HF attack on a Ge(OH)3-OGe(OH)3 cluster representing GeO2 with Ge–O bond rupture in aqueous medium, no further explicit waters, etchant at 1 mol/L, associative path by ωB97M-V/SMD//B3LYP-D4 (remark: this method missed its lab check) → gas-phase electronic term ΔE‡_gas of the Gibbs energy of activation at 25 °C 89.7 kJ mol⁻¹, solvation part of ΔG_act (continuum model, T = 25 °C) -2.1 kJ mol⁻¹, zero-point component ΔE_ZPE of the Gibbs activation energy at 25 °C -13.0 kJ mol⁻¹, thermal enthalpy contribution to the Gibbs free energy of activation at 25 °C -1.3 kJ mol⁻¹, entropic contribution (−TΔS‡) to the Gibbs free energy of activation at 25 °C 0.5 kJ mol⁻¹
α-aluminium oxide, (Y_Al–H_i) defect complex, lowest-energy configuration for each charge state by DD-r2SCAN (remark: not checked against measurements) → lowest principal value of the defect elastic dipole, q = -1, Fermi energy at the valence-band maximum (expansion positive) 17.8 eV, elastic dipole P_mid (intermediate eigenvalue, positive for outward expansion of the crystal), charge -1, EF = VBM 38.9 eV, maximum eigenvalue of the elastic dipole tensor Pij for q = -1 and EF = E_VBM (positive = expansive) 38.9 eV
HfO2(-111) (monoclinic phase), bare surface modified by O → S exchange at 3.1 nm⁻², recoil ejection of HfS from the surface, 17.27 eV recoil along the outward surface normal applied to HfS as a unit, bridging ligands included, 4 Hf-O, 1 Hf-S and 1 S-Hf surface bonds, Hf 1.48 Å beneath the topmost atom, 1.31 nm² supercell, T = 0 K, single MD trajectory, fragment taken as the kicked atoms with any ligands carried along, less any that detached by r2SCAN molecular dynamics (remark: may be off, as the trajectory didn't conserve energy well) → upward displacement of the departing fragment at t = 140.83 fs 3.51 Å, upward displacement of the departing fragment at t = 182.83 fs 4.02 Å, upward displacement of the departing fragment at t = 245.82 fs 4.52 Å, upward displacement of the departing fragment at t = 314.82 fs 5.02 Å
F on O's site in amorphous Ga-Zn oxide (Ga:Zn = 1:1), mean over sites by HISS (remark: a learned potential made the glass; not checked against measurements) → O-vacancy filling reaction energy vs. ½F2 (q_empty = 0, q_filled = +1, EF at CBM, favorable below zero) -3.89 eV, O-vacancy filling reaction energy vs. ½F2 (q_empty = +2, q_filled = +1, EF at CBM, favorable below zero) -5.81 eV
amorphous oxide with a metal composition of In:Ga:Zn = 2:3:1, O vacancy (charge +2) by r2SCAN (remark: not checked against measurements; a learned potential made the glass; without the cell's charged background, about 0.2 eV higher per unit of positive charge; with the core hole its sign may differ; some sites include a lasting rearrangement of the glass) → site-averaged initial-state chemical shift of the O 1s binding energy (mean for neighbouring O atoms up to 4 Å from the defect, relative to their own defect-free values, 36 defect sites) 0.18 eV, minimum over 36 defect sites of the mean initial-state O 1s core-level binding-energy shift of O atoms within 4 Å of the defect, relative to the same atoms without the defect -0.16 eV, initial-state O 1s binding energy shift (averaged over O atoms within 4 Å of the defect, relative to the same atoms in the defect-free structure, maximum of 36 sites) 0.46 eV
p(2×2) asymmetric-dimer reconstruction of clean Ge(100), C atom (in C2H6N; bonded to 3 H and N; one of 2 alike) of reacted Ta(NMe2)5 (split into C8H24N4Ta (on Ge) and C2H6N (on Ge)), adsorption density 0.78 nm⁻² by HSE06 ΔSCF on r2SCAN+rVV10 geometries (remark: not checked against measurements; other products may be lower) → carbon 1s core-level binding-energy shift relative to C bonded to 3 H and N in gaseous Ta[N(CH3)2]5 -0.77 eV
glassy Ga2O3, O atom (neighbours Ga at 1.81 Å (which has 4 O), Ga at 1.84 Å (4 O), Ga at 2.03 Å (5 O)), pristine, quenched model 7, 1 eV broadening, energies calibrated against the measured ZnO peak by r2SCAN with half a core hole (remark: not checked against measurements; a learned potential made the glass) → O K-edge XANES peak height (absolute cross section, peak 1 of 4) 1.01 Mb, O K-edge XAS peak cross-section (peak 2 of 4) 0.95 Mb, maximum cross-section of the 3rd of 4 peaks in the O K-edge absorption spectrum 0.91 Mb, O K-edge XAS peak cross-section (peak 4 of 4) 0.51 Mb
Ni(CH2CHCH2)(ads) → Ni(ads) + CH2CHCH2(ads) on Ni(111) by rev-vdW-DF2 (remark: this method missed its lab check) → activation barrier relative to the adsorbed reactant 0.42 eV